Computed values

We ran DFT (PBEsol) on MgHg3Zn2S2Se4 (P1) and found that its transverse speed of sound in a polycrystal is 1.717 km/s and its elastic Debye temperature is 197.2 K. We ran PET-OMat-S (machine-learned potential) on ordered Ta1.5Nb0.5Rh2In (Amm2) and found that its transverse speed of sound in a polycrystal is 1.807 km/s and its elastic Debye temperature is 235.0 K. We ran DFT (PBEsol) on HgZn2S3 (C2) and found that its transverse speed of sound in a polycrystal is 2.192 km/s and its elastic Debye temperature is 272.3 K. When Sr2SeS2 (C2/m) is calculated with DFT (PBEsol), the transverse speed of sound in a polycrystal is 2.010 km/s and the elastic Debye temperature is 226.3 K. When Y2VPt3 (R-3m) is calculated with DFT (PBEsol), the transverse speed of sound in a polycrystal is 2.399 km/s and the elastic Debye temperature is 304.7 K. When Mg2Cd2SSe2Te (Amm2) is calculated with DFT (r2SCAN), the transverse speed of sound in a polycrystal is 1.925 km/s and the elastic Debye temperature is 211.6 K. When NaAsS2 (C2/c) is calculated with N12, the transverse speed of sound in a polycrystal is 2.097 km/s and the elastic Debye temperature is 247.3 K. When La3YSe4 (Pm-3m) is calculated with PET-OMAD-S (machine-learned potential), the transverse speed of sound in a polycrystal is 1.701 km/s and the elastic Debye temperature is 192.0 K.